formula; symmetry; theory; remark; V/N [Å^3/atom]
Sr2ZrSnO6; Pmm2, #25; rigid-ion Morse (force field); doubtful; 14.0